Computed values

compound & space group & theory & result \\
\hline
TlAgLaCl$_5$ & C2/c & r²SCAN+rVV10 & mean Bader basin volume (Tl) 31.2 Å³; mean Bader basin volume (Ag) 22.8 Å³; mean Bader basin volume (La) 20.8 Å³; mean Bader basin volume (Cl) 32.8 Å³ \\
ScAl$_3$ & R$\bar{3}$m & r2SCAN & mean Bader basin volume (Sc) 11.7 Å³; mean Bader basin volume (Al) 18.9 Å³ \\
LaRh$_5$P$_2$ & Immm & r2SCAN & mean Bader basin volume (La) 19.5 Å³; mean Bader basin volume (Rh) 16.1 Å³; mean Bader basin volume (P) 12.9 Å³ \\
C$_8$H$_{14}$ClN$_3$O$_4$S & P2$_1$ & r²SCAN+rVV10 & mean Bader basin volume (C) 7.6 Å³; mean Bader basin volume (H) 4.3 Å³; mean Bader basin volume (O) 16.6 Å³; mean Bader basin volume (N) 13.3 Å³; mean Bader basin volume (S) 26.5 Å³; mean Bader basin volume (Cl) 33.9 Å³ \\
Pt$_3$CuSn & C2/c & r2SCAN & mean Bader basin volume (Pt) 17.8 Å³; mean Bader basin volume (Cu) 10.8 Å³; mean Bader basin volume (Sn) 13.7 Å³ \\
C$_{14}$H$_8$F$_6$N$_2$ & P2$_1$/c & r²SCAN+rVV10 & mean Bader basin volume (C) 9.6 Å³; mean Bader basin volume (H) 6.4 Å³; mean Bader basin volume (N) 12.8 Å³; mean Bader basin volume (F) 14.9 Å³ \\
Cu3InTe4 & P-4m2 & r²SCAN+rVV10 & mean Bader basin volume (Cu) 16.5 Å³; mean Bader basin volume (In) 24.4 Å³; mean Bader basin volume (Te) 35.6 Å³ \\
Ra6PuO8 & Fm-3m & r²SCAN+U & mean Bader basin volume (Ra) 29.8 Å³; mean Bader basin volume (Pu) 16.6 Å³; mean Bader basin volume (O) 18.1 Å³ \\
Ba$_4$Ru$_2$WO$_{12}$ & R3m & r2SCAN & mean Bader basin volume (Ba) 21.2 Å³; mean Bader basin volume (Ru) 10.0 Å³; mean Bader basin volume (W) 8.8 Å³; mean Bader basin volume (O) 12.4 Å³ \\
Mg2Pd3Cu & P4/mmm & r2SCAN & mean Bader basin volume (Mg) 5.4 Å³; mean Bader basin volume (Pd) 21.9 Å³; mean Bader basin volume (Cu) 11.9 Å³ \\
La$_3$Co$_2$Ga$_2$N$_3$ & I4/mmm & r2SCAN & mean Bader basin volume (La) 20.4 Å³; mean Bader basin volume (Co) 14.3 Å³; mean Bader basin volume (Ga) 15.3 Å³; mean Bader basin volume (N) 15.8 Å³ \\
C$_{16}$H$_{32}$CoN$_6$O$_{14}$ & P$\bar{1}$ & r²SCAN+rVV10 & mean Bader basin volume (N) 11.4 Å³; mean Bader basin volume (H) 3.3 Å³; mean Bader basin volume (Co) 9.2 Å³; mean Bader basin volume (C) 9.5 Å³; mean Bader basin volume (O) 17.5 Å³ \\
C$_6$H$_{12}$O$_4$·H$_2$O & C2 & r²SCAN+rVV10 & mean Bader basin volume (C) 6.8 Å³; mean Bader basin volume (H) 4.5 Å³; mean Bader basin volume (O) 15.9 Å³ \\
TiVCo & Cmcm & r2SCAN & mean Bader basin volume (Ti) 10.2 Å³; mean Bader basin volume (V) 13.0 Å³; mean Bader basin volume (Co) 16.7 Å³ \\
AuZn$_2$Sn$_4$ & R$\bar{3}$m & r2SCAN & mean Bader basin volume (Au) 24.6 Å³; mean Bader basin volume (Zn) 16.4 Å³; mean Bader basin volume (Sn) 26.7 Å³ \\
Ti2CoNiIr2Al2 & P-4m2 & r2SCAN & mean Bader basin volume (Ti) 8.8 Å³; mean Bader basin volume (Co) 14.1 Å³; mean Bader basin volume (Ni) 14.2 Å³; mean Bader basin volume (Ir) 25.4 Å³; mean Bader basin volume (Al) 5.6 Å³ \\